crystal  system  theory  remark  result
CHOH coadsorbed with EtCp on Ru(0001) (EtCp preadsorbed at 1.9 nm⁻²)  periodic surface cell of 1.59 square nanometres  rev-vdW-DF2  this method missed its lab check on clean surfaces; an adsorbed state may be short-lived  formation energy w.r.t. CH<sub>4</sub>(g) + H<sub>2</sub>O(g) + H<sub>2</sub>(g) 1.24 eV
COOH/Mo(321) adsorption system  -  optB88-vdW//rev-vdW-DF2  the same calculation in rev-vdW-DF2 missed its lab check  formation energy w.r.t. H<sub>2</sub>O(g) + CH<sub>4</sub>(g) + H<sub>2</sub>(g) 0.31 eV